Simulation summary

TiWO5 (Pmm2) by TASK => computed widest gap near the Fermi level 0.973 eV, computed gap between filled and empty levels 0.973 eV
Bi2CoIn6 (P-62m, hexagonal), (10-10) surface, film 20.7 angstroms in thickness by r²SCAN (remark: doubtful: the cells may differ in a second way, such as a distortion that only some of them made, so their differences needn't come from the stated change) => surface energy 0.29 J/m2
AsLi6PS2Se6 (Cm, monoclinic) by PBEsol => volume 22.0 Å³/atom
CuKTe (P-6m2, hexagonal), (11-20) surface, film 19.7 angstroms in thickness by LDA => ionization energy 3.78 eV
CaO3Si-walstromite, substitutional Sn impurity at the Si site (Sn_{Si}) (site 1 of 3), on 1 of 6 sublattice sites by r2SCAN+rVV10 => computed widest gap near the Fermi level 4.108 eV, computed gap between filled and empty levels 4.108 eV
KLiTe2Zn (C2/m, monoclinic) by LDA => computed smallest direct gap 1.429 eV
MgO8Ta2Ti (C2, monoclinic), neutral O vacancy (V_{O}) (next to 2 Ta and 1 Ti), 48-site supercell, all Δμ = 0 relative to the elemental phases by SevenNet-l3i5+D3(BJ) (machine-learned potential) => defect formation energy 5.06 eV
Ba3SrMg4Ag4 (Amm2) by PBEsol => density of states within about 0.4 eV of the Fermi level 0.719 states/eV per atom, energy of mixing from BaMgAg and SrMgAg in the I4/mmm structure 0.253 meV/atom
Co2Si2Zr (I4/mmm, tetragonal), substitutional Cd impurity at the Si site (Cd_{Si}), on 1 of 10 sublattice sites by LDA => density of states within about 0.4 eV of the Fermi level 0.640 states/eV per atom
CrNi2 (I4/mmm, tetragonal), neutral Cr vacancy (V_{Cr}), 27-atom supercell, Ni-rich conditions by HSE06 (remark: doubtful: it includes the strain energy of another functional's geometry) => defect formation energy 2.42 eV
La5Sb8Y3 (R-3m, rhombohedral), substitutional Sc impurity at the Y site (Sc_{Y}), on 1 of 6 sublattice sites by r²SCAN => lattice constant a 9.083 Å, lattice constant c 22.17 Å, mean distance from the doped site to its 6 nearest neighbours 3.078 Å, change in volume per atom -0.885 %
Ir2LaSbSn (P4/nmm, tetragonal) by LDA => computed band gap 0.00 eV
Y5CuIn4 (P4/mmm) by r²SCAN => lattice constant a 3.538 Å, lattice constant c 20.25 Å, density 6.338 g/cm³, mean distance to the nearest neighbour 3.195 Å, shortest distance between two atoms 3.010 Å
Al5Nb3 (P4/mmm, tetragonal) by r2SCAN-L => density of states within about 0.4 eV of the Fermi level 0.432 states/eV per atom
La2AgSi3 (P-6m2), (11-20) surface, 4.2 Å film by r²SCAN => computed band gap 0.00 eV
Ag7Au3In2 (P3m1, trigonal), neutral In vacancy (V_{In}) (next to 3 Ag, 3 Au and 6 In), 48-atom simulation cell by SG4 => density of states within about 0.4 eV of the Fermi level 0.301 states/eV per atom